{"formula": "NpLuBa₂O₆", "sg": "Fm-3m, cubic", "xc": "r2SCAN+U", "largest on-site spin moment (sphere-integrated) [Bohr magnetons]": 1.83}